First-principles data

## bixbyite In2O3, Mo_In–Si_In pair, charge +2, spin 1, on the In site with 6 O at a mean 2.19 Å and the In site with 6 O at a mean 2.19 Å, about C1 symmetry, nucleus: Mo with 6 O at 1.92 to 2.27 Å, part of the defect and with the most spin
DD-PBE0 on HSE06 geometries results
remark: transition-metal guests' couplings missed their lab check; the orbital term is left out, and may be large
⁹⁵Mo Fermi contact coupling: 83.4 MHz
anisotropic ⁹⁵Mo hyperfine constant b (A∥ = a + 2b): -11.5 MHz

## amorphous InGaO_x (In/Ga = 1/1), O atom (bonded to 1 In and 2 Ga; 3.41 Å from the defect) at interstitial H (charge -1; as a hydroxyl; nearest metals Ga at 2.3 Å, Ga at 2.6 Å, In at 2.6 Å, Ga at 2.7 Å and In at 2.7 Å)
HSE06 on r²SCAN geometries results
remark: such values missed their lab check; a learned potential made the glass; metals trap two of the electrons, and in HSE06 such forms are almost never as stable as charge +1; includes a lasting rearrangement of the glass
oxygen-17 quadrupolar coupling C_Q: 6.03 MHz

## GaAs(100)-(2×2), ending in As dimers with one H each, etch step *Ga + *AsH + HF(g) + NH3(g) → *Ga-F + *AsH-H + NH3(g) (HF splitting its H-F bond over Ga and AsH, with NH3 as the proton's relay), 1.28 nm² cell
rev-vdW-DF2//r²SCAN+rVV10 results
remark: not checked against measurements
total co-adsorption energy of the two molecules in the initial state, negative for binding: -1.02 eV
reaction energy from the separated reactants to the separated products: -0.27 eV
energy of reaction from the isolated reactants to the adsorbed products, without desorption: -0.50 eV
reaction energy of the product desorption step: 0.22 eV

## Zn- and W-codoped o-ZrO2 (Pca2₁), Zn at 6.25% and W at 6.25% of the cation sublattice, 0 GPa, Zr28Zn2W2O64 quasirandom supercell, single configuration
r²SCAN+rVV10 results
effective CN of Zn: 5.5
average bond length lav of Zn: 2.121 Å
effective CN of Zr: 6.6
average bond length lav of Zr: 2.139 Å
effective CN of W: 6.3
average bond length lav of W: 1.965 Å